Simulation summary

1. CH$_{3}$ on clean CoSi$_{2}$(111) with a Si-Co-Si trilayer termination, coverage 0.91 per nm², intact: vdW-DF2 shortest C_ads–Si_surf bond distance 1.92 Å
2. CpH adsorbed on Si-terminated tetragonal MoSi2(112): rev-vdW-DF2 smallest bond length between C of the adsorbate and Si of the surface 1.99 Å, r$_{max}$(C–C), adsorbate-internal bonds 1.56 Å
3. benzene adsorbed on bare NiSi(010), in the setting Pnma, whose b is the shortest axis, coverage 0.89 per nm², intact: vdW-DF2 (remark: the thin slab distorts; the surface is metastable, as it has a lower form) shortest C_ads–Si_surf bond distance 2.00 Å
4. SiH$_{2}$CH$_{2}$CHCH$_{2}$ adsorbate on NiSi$_{2}$(111), Si-terminated: rev-vdW-DF2 smallest bond length between C of the adsorbate and Si of the surface 1.95 Å, shortest bond from adsorbate Si to surface Si 2.35 Å, r$_{max}$(C–C), adsorbate-internal bonds 1.57 Å, intramolecular C–Si bond length of the adsorbed species 1.91 Å, intramolecular Si–H bond length of the adsorbed species 1.50 Å
5. CH3CH adsorbed on Si-terminated PtSi(011) (axes b < a < c): rev-vdW-DF2 smallest bond length between C of the adsorbate and Si of the surface 1.82 Å, smallest bond length between C of the adsorbate and Pt of the surface 2.41 Å, intramolecular C–H bond length of the adsorbed species 1.10 Å, C–C bond distance in the adsorbate 1.50 Å
6. ring-C6 adsorbed on Si-terminated Mo3Si(110), ring-C6: a ring of bare carbon atoms: rev-vdW-DF2 smallest bond length between C of the adsorbate and Si of the surface 1.87 Å, smallest bond length between C of the adsorbate and Mo of the surface 2.22 Å, r$_{max}$(C–C), adsorbate-internal bonds 1.48 Å
7. CH/TiSi$_{2}$(021) adsorption system (C49 phase, Si outermost layer, axes ordered a < c < b): rev-vdW-DF2 smallest bond length between C of the adsorbate and Si of the surface 1.84 Å, smallest bond length between C of the adsorbate and Ti of the surface 2.41 Å, intramolecular C–H bond length of the adsorbed species 1.10 Å